Formula & Symmetry & System & Functional & Remark & Result & measured \\
\hline
Ag2YGaGeO6 & C2 & - & MACE-MPA-0 (machine-learned potential) & - & atomic volume 15 Å3/atom & - \\
Ta4VTi5 & P4/mmm & - & HSE06 & doubtful: it includes the strain energy of another functional's geometry & formation energy from the elements 0.2 eV per atom & - \\
In2AlP2As & P3m1 & - & PET-OMat-S (machine-learned potential) & - & formation energy from the elements -0.3 eV per atom & - \\
thortveitite-type Mn2P2O7 & - & - & LDA & - & largest on-site spin moment 4.581 μ_B & - \\
FeSbO4 & I41md & -1.2% biaxial strain in the (001) plane & r2SCAN & - & E_strain 3.442 meV atom⁻¹; direction-averaged in-plane stress σip (positive for tension) -4.238 GPa & - \\
PbMoF6 & P312 & - & PET-OMat-S (machine-learned potential) & - & energy relative to the R-3m phase -37.79 meV atom⁻¹ & - \\
BaZrO3 & I4/mcm & - & PBEsol & - & mean electronic dielectric constant ε∞ 4.943; long-wavelength index of refraction (isotropic average) 2.223; birefringence (ne − no) 0.011 & BaZrO3 (Pm-3m): electronic permittivity 4 \\
Nb2SbO7F & Cmmm & +3% biaxial strain in the (001) plane & mBJ & - & computed energy band gap 2.3 eV & - \\
ZrTa4Mo & Amm2 & -1.5% isotropic strain within the (010) plane & SCAN+rVV10 & - & density of electronic states g(E) within roughly 0.2 eV on either side of the Fermi level 1.303 states/eV per atom & - \\
TiAgGe2 & P4/nmm & cell parameters taken from HfAgGe2 & HSE03 & - & computed energy band gap 0.0 eV & - \\
MgGeS2 & P4/mmm & - & GAM & - & atomic volume 20 Å3/atom & - \\
BeZnSiGeAs4 & C2 & I-4-ordered & HSE06 & - & lattice constant a 7.774 Å; unit-cell parameter b 10.94 Å; unit-cell edge length c 5.496 Å; crystallographic density Dx 4.769 g/cm3; average nearest-neighbour interatomic distance 2.329 Å & - \\
PF3 & Ama2 & under biaxial strain of +1.5% in the (100) plane, other dimensions fixed & r2SCAN+D4 & - & directionally averaged hole effective mass (harmonic mean) 5.025 m_0 & - \\
BaSrHg2Sb2 & P-3m1 & at 4 GPa & SOGGA & - & computed energy band gap 0.0 eV & - \\
AsO2 & Pmna & pressurized to 3 GPa & r2SCAN-L & - & density of electronic states g(E) within roughly 0.4 eV on either side of the Fermi level 0.021 states/eV per atom & - \\
weberite-type La3NbO7 & Pnma & +1.2% isotropic strain within the (100) plane & r2SCAN & doubtful & electron effective mass 1.56 m_0 & - \\